Calculated properties

cubic silicon carbide (SiC) in F4̄3m, C-site B in the core of the 90° C-core Shockley partial, Burgers vector 1/6⟨112⟩, line along ⟨110⟩, glide plane (111), core structure: glide set, with the double-period reconstruction, one defect per 12.3 Å of line / HSE06 on r²SCAN geometries (remark: the same calculation in r2SCAN missed its lab check in Si) / binding energy to the dislocation (positive = attractive) for a mid-gap Fermi level, charge state 0 at the core and -1 in the bulk: 1.63 eV / defect–dislocation binding energy for q = +1, positive for attraction: 3.01 eV / defect–dislocation binding energy for q = 0, positive for attraction: 2.07 eV / defect–dislocation binding energy for q = -1, positive for attraction: 1.41 eV
cubic indium phosphide (InP) in F4̄3m, interstitial beryllium at the 30° Shockley partial with an phosphorus core, Burgers vector 1/6⟨112⟩, line along ⟨110⟩, glide plane (111), core structure: glide set, with its core atoms paired along the line, one defect per 16.7 Å of line / HSE06 on r²SCAN geometries (remark: the same calculation in r2SCAN missed its lab check in Si) / segregation energy to the dislocation with E_F at VBM + 0.55 eV, sign chosen so that positive means attraction: 1.31 eV / segregation energy to the dislocation with E_F at VBM + 1.29 eV, sign chosen so that positive means attraction: 2.79 eV
cubic gallium phosphide (GaP) in F4̄3m, Ni substituting for Ga at the Ga-core 60° perfect dislocation, Burgers vector 1/2⟨110⟩, line along ⟨110⟩, glide plane (111), core structure: glide set, with a 5/7 ring and a single period, one defect per 15.4 Å of line / HSE06 on r²SCAN geometries (remark: the same calculation in r2SCAN missed its lab check in Si) / binding energy to the dislocation (positive = attractive) for a mid-gap Fermi level, charge state 0 at the core and -1 in the bulk: 0.55 eV / defect–dislocation binding energy for q = 0, positive for attraction: 1.29 eV / defect–dislocation binding energy for q = -1, positive for attraction: 0.24 eV / defect–dislocation binding energy for q = -2, positive for attraction: 0.94 eV
Si in Fd-3m, Ta on Si's site at the perfect 60° dislocation, Burgers vector 1/2⟨110⟩, line along ⟨110⟩, glide plane (111), core structure: glide set, with a 5/7 ring and its core atoms paired along the line, one defect per 15.4 Å of line / r²SCAN (remark: this method missed its lab check; the clean dislocation would itself be charged) / binding energy to the dislocation (positive = attractive) for a mid-gap Fermi level, charge state +1 at the core and 0 in the bulk: 1.77 eV
cubic gallium arsenide (GaAs) in F4̄3m, Bi_As substitutional defect at a 30° Shockley partial with Ga core, Burgers vector 1/6⟨112⟩, line along ⟨110⟩, glide plane (111), core structure: glide set, with its core atoms paired along the line, one defect per 16.0 Å of line / HSE06 on r²SCAN geometries (remark: the same calculation in r2SCAN missed its lab check in Si) / segregation energy to the dislocation with E_F at VBM + 0.42 eV, sign chosen so that positive means attraction: 0.35 eV / segregation energy to the dislocation with E_F at VBM + 1.27 eV, sign chosen so that positive means attraction: 0.35 eV
GaN in P63mc, Cu on Ga's site at the threading edge (a-type) dislocation, Burgers vector 1/3⟨11-20⟩, line along [0001], glide plane (1-100), core structure: 5/7 ring, one defect per 10.4 Å of line / dielectric-dependent r²SCAN hybrid on r²SCAN geometries (remark: the same calculation in r2SCAN missed its lab check in Si) / E_b to the dislocation, attraction positive, E_F − E_VBM = 51% of E_g, q = 0 at the core and -1 in the bulk: 2.39 eV